DFT results

single Ir adatom on the Ir_0.75Bi_0.25 surface alloy on Ir(111) (alloyed in the top layer only) / r2SCAN+rVV10 (remark: the adatom is metastable, as it's lower once it enters or rearranges the surface; the added element's arrangement is assumed) / energy change on exchange with a surface atom -2.922 eV
free pair of neutral scandium and selenium atoms, lowest state found, E(AB) − E(A) − E(B) / scalar-relativistic ωB97M-V (remark: not checked against measurements) / interaction energy (0.25 Å apart) 7780.3 eV / interaction energy (0.3 Å apart) 5064.1 eV / interaction energy (0.35 Å apart) 3492.8 eV / interaction energy (0.4 Å apart) 2500.3 eV / interaction energy (0.45 Å apart) 1760.1 eV / interaction energy (0.5 Å apart) 1261.6 eV
Si(100)-(2×1), with one Cl on each dimer atom, reaction Cl* + Si2H6 → H* + SiH2(SiH3)Cl, 1.18 nm² cell / optB88-vdW//r2SCAN+rVV10 (remark: r2SCAN+rVV10 missed its lab check on barriers) / transition-state energy (relative to the separated reactants) 1.15 eV
dissociative electron attachment to gas-phase RhCl₂Br yielding Cl⁻ and RhClBr / r2SCAN-D4//ωB97X-D3(BJ) (remark: not checked against measurements; a ground state's spin is unsure) / thermochemical threshold energy at 0 K -1.19 eV
InGaZnO₄ (amorphous, low density, 5.24 g/cm³), In atom (bonded to 6 O; to 5 O without the defect; 3.64 Å from the defect) at interstitial H (charge -1; as a hydroxyl; nearest metals Zn at 2.5 Å, Ga at 2.5 Å, In at 2.6 Å, In at 2.7 Å and Zn at 3.0 Å) / HSE06 on r2SCAN geometries (remark: such values missed their lab check, which had only other elements; a learned potential made the glass; metals trap two of the electrons, and in HSE06 such forms are almost never as stable as charge +1; includes a lasting rearrangement of the glass; the sign means little, as η is near 1) / quadrupole coupling C_Q of ¹¹⁵In -205 MHz
the aqueous reaction Si(CH3)4 + H2O → CH4 + Si(OH)(CH3)3, undissociated molecules at 1 mol/L in pure water, no explicit solvent / r2SCAN-D4/SMD//B3LYP-D4 (remark: checked against only a few measurements) / Gibbs energy of reaction at 25 °C -103.6 kJ/mol
pristine Ru(0001), MoO2Cl2 adsorbed on a full inhibitor layer of (dimethylamino)trimethylsilane (bound by SiMe3(NMe2) → SiC5H14N* + ½ H2; 1.9 per nm²), less one molecule per cell,, surface cell area 1.57 nm² / r2SCAN+rVV10 (remark: not checked against measurements) / molecular adsorption energy (negative if bound) -3.60 eV
theta-CuAl₂, Ga_Al / DFT (PBEsol) (remark: not checked against measurements) / change in formation energy at a hydrostatic volume change of -1.5% 4 meV / change in formation energy at a hydrostatic volume change of +1.5% -4 meV / change in formation energy at -2% biaxial strain in the (001) plane 5 meV / change in formation energy at +2% biaxial strain in the (001) plane -4 meV / change in formation energy at -1% strain under uniaxial stress along [100] 1 meV / change in formation energy at +1% strain under uniaxial stress along [100] -1 meV
an isolated pair of neutral Zn and Y atoms, lowest electronic state found, head-on collision, by centre-of-mass energy / scalar-relativistic ωB97M-V (remark: not checked against measurements) / distance of closest approach (at 1 eV) 2.355 Å / distance of closest approach (at 3 eV) 2.032 Å / distance of closest approach (at 10 eV) 1.671 Å / distance of closest approach (at 30 eV) 1.361 Å / distance of closest approach (at 100 eV) 1.060 Å / distance of closest approach (at 300 eV) 0.819 Å
polar orthorhombic ZrO₂, Ag_Zr / G0W0 from r2SCAN + r2SCAN relaxation energies (remark: less sure for a partly filled d or f shell; the host's gap may be too narrow; not converged with the cell's size; not checked against measurements) / transition level above valence band (+1/0) 0.65 eV / transition level above valence band (0/-1) 1.05 eV / transition level above valence band (-1/-2) 1.83 eV / transition level above valence band (-2/-3) 2.83 eV
amorphous In-Zn oxide (In:Zn = 1:3), Zn atom (bonded to 4 O; 2.81 Å from the defect) at interstitial H (charge -1; as a hydroxyl; nearest metals Zn at 2.4 Å, In at 2.5 Å, Zn at 2.6 Å, In at 2.6 Å and Zn at 2.8 Å) / r2SCAN meta-GGA (remark: not checked against measurements; a learned potential made the glass; metals trap two of the electrons, and in HSE06 such forms are almost never as stable as charge +1; includes a lasting rearrangement of the glass; without the cell's charged background, about 0.2 eV higher per unit of positive charge; with the core hole its sign may differ) / initial-state Zn 1s binding-energy shift (relative to its element's mean in the defect-free film) -0.31 eV / initial-state Zn 1s binding-energy shift (relative to the same atom without the defect) -0.38 eV
F_O in a-In₂O₃, replacing O that was bonded to In at 2.12, 2.12, 2.18 and 2.25 Å, Fermi energy at the conduction band edge, with respect to ½F₂ and ½O₂ / DD-PBE0 (remark: a learned potential made the glass; not checked against measurements; one site in one model) / formation energy (charge +1) -0.92 eV
gas-phase dissociative electron attachment e⁻ + Cu(acac)(PH3) → Cu(PH3)⁻ (as loosely held pieces) + acac, acac: acetylacetonato / r2SCAN-D4//ωB97X-D3(BJ) (remark: not checked against measurements) / thermochemical threshold energy at 0 K 3.68 eV
α-cristobalite SiO₂(101) surface with a single-silanol density of 4.9 nm⁻², reaction O-SiH(NMe2)2* + O → O-SiH(NMe2)(NMeCH2)* + OH (hydrogen abstraction by a radical; following O-H* + SiH(NMe2)3 → O-SiH(NMe2)2* + HNMe2; the grafted Si is bonded to one O of the surface), 1.63 nm² supercell / r2SCAN+rVV10 (remark: not checked against measurements) / reaction energy (from the separated reactants to the separated products) -0.62 eV / reaction energy (from the separated reactants to the separated products, at the best site found) -0.67 eV
polar orthorhombic (Pca21) HfO2, (111) film at +3% biaxial strain, uniform polarization reversal through the tetragonal structure / r2SCAN+rVV10 (remark: the tetragonal structure is no minimum here, so the path may pass by others) / volume per cation site (at the transition state) 33.87 Å³ / calculated band gap (at the transition state) 5.2 eV
CaNiH₃ in Pm3̄m, r2SCAN-relaxed structure / DFT (PBEsol) / mean Fermi velocity 7.27 ×10⁵ m/s